{"formula": "MgO", "case": "Pt substituting for Mg, charge +1, spin 1/2, about D4h symmetry, nucleus: Pt with 6 O at 2.06 to 2.26 Å, part of the defect and with the most spin", "xc": "DD-PBE0 on HSE06 geometries", "remark": "transition-metal guests' couplings missed their lab check; the orbital term is left out, and may be large", "b(¹⁹⁵Pt) (A_∥ = a_iso + 2b) [MHz]": 239}
{"formula": "monoclinic Ga2O3", "case": "Pt substituting for Ga, charge 0, spin 1/2, on the Ga site with 6 O at a mean 2.00 Å, about C1 symmetry, nucleus: Pt with 6 O at 2.01 to 2.29 Å, part of the defect and with the most spin", "xc": "r2SCAN on HSE06 geometries", "remark": "transition-metal guests' couplings missed their lab check; the orbital term is left out, and may be large; in a test radical the isotropic part was over 25% off the all-electron value", "b(¹⁹⁵Pt) (A_∥ = a_iso + 2b) [MHz]": 224}